DFT results

NH2/NH3-terminated AlN(0001) (3:1, one adsorbate on each top Al atom), surface N atom (bonded to 2 H and Al, and to Al of the adsorbate; accepting an H bond from N, donating 2 H bonds to N; 0.1 Å above the adsorbate-free surface's top heavy atom) beside intact adsorbed AlEt3, surface coverage 1.00 nm⁻² by HSE06 ΔSCF on r2SCAN+rVV10 geometries (remark: its lab check passed, but had no case like this; the slab has an unscreened polarization field; the slab's own field lowers the top's lines by roughly 0.55 eV against the substrate's) -> N 1s core ionization energy (relative to the vacuum level of the surface with no adsorbate, calibrated using one experimental peak) 401.93 eV, nitrogen 1s core-electron binding energy shift (ΔCEBE) from the same level in the substrate 1.17 eV
NH2/NH-terminated β-Si3N4(0001) with 6.0 NH2 nm⁻² and 6.0 NH nm⁻², surface N atom (bonded to 2 H and Si, and to Hf of the adsorbate; donating an H bond to N; 0.1 Å below the adsorbate-free surface's top heavy atom; one of 3 alike) beside the adsorbed product of the step Hf-N-H* + Si2Cl6 → Hf-N-Si(SiCl3)Cl2* + HCl (earlier: HfCl4 binds at N-H and loses Cl as HCl, then NH3 replaces the grafted group's Cl with NH2, releasing HCl (three times); SiCl3 = trichlorosilyl), surface coverage 0.67 nm⁻² by PBEsol ΔSCF on r2SCAN+rVV10 geometries (remark: its lab check passed, but had no case like this; the product may have lower forms) -> N 1s core ionization energy (relative to the vacuum level of the surface with no adsorbate, calibrated using one experimental peak) 402.41 eV, nitrogen 1s core-electron binding energy shift (ΔCEBE) from the same level in the substrate 1.86 eV